Computed values

ωB97M-V/C-PCM//B3LYP-D4 predicts that the aqueous cleavage of the Ga-Sb bond of Ga(OH)2(H2O)-SbH2 (a cluster model of GaSb) by H3PO4 (3 further explicit waters, etchant at 1 mol/L, a path on which the metal first binds the new group) (remark: this method missed its lab check; includes the metal's uptake of water; the metal may hold too few waters) has a Gibbs energy ΔG of the post-reactive complex relative to the reactants at infinite separation (25 °C) of -13.5 kJ/mol. r2SCAN+rVV10 predicts that the 16-cation-layer rutile (P42/mnm) SnO2(001) slab in vacuum (bare surfaces) (remark: not checked against measurements) has an ECN of cation layer 1 from each surface, averaged over the two sides of 4.0, an ECN of cation layer 2 from each surface, averaged over the two sides of 5.9, an ECN of cation layer 3 from each surface, averaged over the two sides of 6.0, an ECN of cation layer 4 from each surface, averaged over the two sides of 6.0, an ECN of cation layer 5 from each surface, averaged over the two sides of 6.0 and an ECN of cation layer 6 from each surface, averaged over the two sides of 6.0. rev-vdW-DF2 on r2SCAN+rVV10 geometries gives the reaction Si-Si + HCl → Si-Cl + H-Si of one molecule with one Si-Si bond in hydrogenated amorphous silicon carbide (SiC:H) with 42% H (modelled as Si40C44H60) (at one 2.4 Å bond picked as typical, with the attacked Si bonded to 1 H, 1 C and 2 Si, and the leaving Si to 3 C and 1 Si at angles of 89°, 111° and 119° to the bond) (remark: not checked against measurements; the glass is a bond-switching model) an insertion energy of the intact molecule from the gas phase to a site beside the bond in the empty glass of -0.18 eV. a mean-field microkinetic model on optB88-vdW//rev-vdW-DF2 (worse than guessing on published processes) gives thermal ALD of WSi2 on Si-terminated tetragonal WSi2(112) using WBr5 and then Si2H6 (doses: 10 Pa for 2 s then 100 Pa for 10 s, with 5 s purges) (remark: this model missed its lab check; growth from the precursor alone may be false; some by-products' volatility is assumed; saturation is unsure, as dense layers rebuild the surface; self-limited growth; the amount may depend on the film's assumed reach) a net areal density of Si atoms added per cycle at 300 °C of 11 atoms/nm² and a net areal density of W atoms added per cycle at 300 °C of 5.5 atoms/nm². RPBE//r2SCAN+rVV10 gives the etch reaction CuCl2(s) + 2 Hhfac(g) → Cu(hfac)2(g) + 2 HCl(g) of bulk solid phase of CuCl2 [C2/m] (remark: only r2SCAN+rVV10 has a lab check's verdict) an overall reaction energy per removed atom of 0.53 eV. HSE06 + Boltzmann transport with a constant mean free path predicts that Ni2TaGa [Fm-3m, no. 225] (r²SCAN geometry) (remark: the same calculation in r2SCAN missed its lab check; the lattice has imaginary phonons at 295 K in one or more functionals) has an apparent Hall density at T = 295 K based on the magnitude of the average R_H of 1.90 ×10²² cm⁻³ and a μ_H(295 K) per nm of mean free path of 2.44 cm²/Vs. ωB97M-V/SMD//B3LYP-D4 gives CH3COOH + Si(OH)(OSiH3)3 = Si(OH)(OSiH3)2(OC(O)(CH3)) + SiH3(OH) (aqueous, forward reaction) (in pure water, 1 M undissociated molecules, continuum solvation only) (remark: checked against only a few measurements) a free energy of reaction ΔG_r (T = 25 °C) of 25.7 kJ/mol and an E_el(products) − E_el(reactants) of 20.7 kJ/mol. HSE06 predicts that N on Te's site in free-standing monolayer GaTe has a favored charge state with the Fermi energy at the gap centre of -1 e, a q_max (stable charge states) of 0.00 e and a most negative stable charge state of -1 e. scalar-relativistic ωB97M-V predicts that the Ar + Se system (two neutral atoms in free space) (lowest-energy state found, with respect to the isolated atoms) (remark: not checked against measurements) has a V(r = 0.2 Å) of 11289.9 eV, a V(r = 0.25 Å) of 6908.3 eV, a V(r = 0.3 Å) of 4482.6 eV, a V(r = 0.35 Å) of 3074.4 eV, a V(r = 0.4 Å) of 2211.1 eV and a V(r = 0.45 Å) of 1627.6 eV. PBEsol gives wurtzite-structure Al0.75Sc0.25N with 16.7% of its cation sites occupied by Y ((0001) film, biaxial strain ε = +3%, one quasi-random cation arrangement in an Al28Sc12Y8N48 cell) (remark: not checked against measurements) a piezoelectrically stiffened longitudinal sound velocity along the c axis of 7.54 km/s. LAK on r2SCAN geometries predicts that an O atom (neighbours Ga at 1.82 Å (which has 4 O), Zn at 1.89 Å (4 O), Zn at 1.92 Å (3 O); 2.69 Å from the defect) at interstitial H (charge 0; as H on metal; nearest metals Zn at 1.6 Å, Zn at 2.1 Å, Zn at 2.8 Å, Zn at 3.2 Å and In at 3.3 Å) in amorphous In-Ga-Zn oxide (In:Ga:Zn = 1:1:2) (remark: a learned potential made the glass; the structure isn't a minimum in HSE06; this form is never the stable one in HSE06) has a s contribution to the local spin moment in the PAW sphere of 0.005 electrons and a p-orbital spin population in the atom's PAW sphere of 0.070 electrons. HSE06-D3(BJ)//r2SCAN+rVV10 gives an inhibitor layer of (tert-butyl)(dimethylamino)dimethylsilane (bound by SiMe2(tBu)(NMe2) + H* → SiC6H15* + C2H7N) on methylated a-SiO2 representing SiOCH, with surface densities of 2.8 nm⁻² for Si-CH3 and 1.4 nm⁻² for OH (1.45 nm² surface unit cell) (remark: r2SCAN+rVV10 missed its lab check on layers' densities and losses; one more molecule would fit; one patch of a glass that a learned potential made; the slab may have a lower form) a ΔE_rxn per added molecule, 0 → 0.7 nm⁻² of -1.20 eV and a ΔE_rxn per added molecule, 0.7 → 1.4 nm⁻² of -0.41 eV. r2SCAN gives an extra Co atom in amorphous Si3N4 (mean over cells' lowest sites) (remark: not checked against measurements; a learned potential made the glass; the guest binds to a flaw of the glass in some cells; charge or spin leaves the guest in some cells; an electronic state is unsure; inside a band) a (+3/+2) charge transition level above the VBM of -0.71 eV. r2SCAN with spin–orbit coupling predicts that LuPtAl [Pnma, no. 62] (at the r2SCAN equilibrium geometry, lattice constants ordered b < a < c) has a resistivity–mean free path product for transport along a, constant-λ approximation of 17.7 ×10⁻¹⁶ Ω m², a product of bulk resistivity and electron mean free path for current along b, with constant mean free path of 16.4 ×10⁻¹⁶ Ω m², a ρλ along the c axis at constant λ of 34.0 ×10⁻¹⁶ Ω m² and a product of bulk resistivity and electron mean free path ρ_0λ (constant λ, conductivity averaged over directions) of 20.4 ×10⁻¹⁶ Ω m². r2SCAN gives an O atom (bonded to 1 In, 1 Ga and 1 Zn at 1.86 to 2.14 Å) in amorphous In-Ga-Zn oxide (In:Ga:Zn = 2:2:1) (defect-free, quenched sample 2) (remark: such values missed their lab check; a learned potential made the glass) a ¹⁷O quadrupolar coupling constant C_Q of 4.63 MHz and an electric-field-gradient (EFG) asymmetry η of 0.89. HSE06 gives a substitutional manganese impurity at the silicon site in beta-Si3N4 a d_min(Mn–N), q = -2 of 1.97 Å and a displacement of Mn from the lattice site in charge state -2 of 0.08 Å. TASK gives V_O near the a-Al2O3/bixbyite-In2O3(001) interface (3-coordinated site (all Al) in amorphous Al2O3, 5.2 Å away from interface 1) (remark: one site in one model; the defect moves or rebonds away from this site; a nearby site is lower; a lower state of another sort isn't counted; not converged with the cell's size; a lower structure may be missing; the same calculation in HSE06 missed its lab check) a +2/+1 thermodynamic transition level with respect to the VBM of bixbyite In2O3 of 1.60 eV. ωB97M-V//ωB97X-D3(BJ) predicts that the gas-phase ligand exchange Cu(iPr-amd) + Al(CH3)2Cl → CuCl + Al(iPr-amd)(CH3)2 (iPr-amd: N,N'-diisopropylacetamidinate) (remark: not checked against measurements) has a Δ_rH(298 K) of -97.4 kJ/mol, a molar Gibbs energy change on reaction at 100 °C and a pressure of 1 bar of -85.4 kJ/mol, a molar Gibbs energy change on reaction at 200 °C and a pressure of 1 bar of -82.3 kJ/mol, a molar Gibbs energy change on reaction at 300 °C and a pressure of 1 bar of -79.2 kJ/mol and a molar Gibbs energy change on reaction at 400 °C and a pressure of 1 bar of -76.1 kJ/mol. PBE0-D3(BJ)//ωB97X-D3(BJ) predicts that the gas-phase oxidative addition Ru(tmm)(CO)2 + SiH4 → RuH(SiH3)(tmm)(CO)2 (tmm: trimethylenemethane) (remark: the same calculation in ωB97M-V missed its lab check on transition metals' reaction enthalpies; a species has a lower, rearranged form; the bond is only partly broken in the product) has a Δ_rH(298 K) of -106.5 kJ/mol. RPBE gives Ni occupying Al sites at the coincidence-lattice interface of NiAl(110) against Si-terminated SiC(111) of the 3C polytype (interface supercell with 10:14 surface cells, twist 10.9°, SiC strain components 1.4% and -0.6%, 1 antisite atom per 1.16 nm²) (remark: not checked against measurements; an idealized interface, with no sites tried inside the SiC) a minimum segregation energy over all sites, relative to a substitutional site in bulk NiAl (negative if bound) of -0.33 eV. r2SCAN predicts that interstitial manganese diffusion in GaAs (path: the lowest for long-range travel, charge +2) (remark: this method missed its lab check) has a lowest principal value of the elastic dipole difference, saddle point minus orientation-averaged ground state (positive = expansive) of 0.3 eV, a middle principal value of the elastic dipole difference between the transition state and the orientational average of the ground state, positive for expansion of 2.4 eV and a largest principal value of the saddle-point elastic dipole tensor relative to the orientationally averaged ground-state dipole tensor (positive for lattice expansion) of 2.4 eV. transition-state theory on optB88-vdW//r2SCAN+rVV10 predicts that HfCl4 adsorbed on a full inhibitor layer of acetylacetone (enol) (bound by Hacac → C5H7O2* + ½ H2; 2.5 per nm²), less one molecule per cell, on bare Ru(0001) (1.57 nm² cell, gas at 10 Pa) (remark: not checked against measurements; with estimated vibrations) has a log₁₀ of the equilibrium fractional surface coverage of the undissociated molecule at 250 °C, reactions excluded of -0.2. r2SCAN+rVV10 gives XeF2 on AlN(0001) terminated by a 3:1 mix of NH2 and NH3 on the top Al atoms (molecular adsorption, coverage 1.00 nm⁻²) (remark: the slab has an unscreened polarization field; at best metastable, as a reacted form is lower in r2SCAN+rVV10) a total Bader charge summed over the adsorbate atoms, net of nuclear charge of -0.02 e and an E_vac(after adsorption) − E_vac(before adsorption) of 0.09 eV. LAK on r2SCAN geometries gives an O vacancy (charge +1; the missing O was bonded to 3 Ga; nearest metals Ga at 1.6 Å, Ga at 1.7 Å, Ga at 2.6 Å, Ga at 3.3 Å and Ga at 3.4 Å) in amorphous GaZnO_x (Ga/Zn = 5/1) (remark: not checked against measurements; a learned potential made the glass; the structure isn't a minimum in HSE06; this form is never the stable one in HSE06) an In, Ga and H hyperfine-induced ESR width (SD of the full spectrum about its centre) of 46.7 mT, a second-moment width √M_2 of the full In, Ga and H ESR hyperfine envelope omitting the nucleus with the largest share of M_2 of 28.5 mT and a spin participation ratio (as a fraction of a cell of about 170 atoms) of 0.049.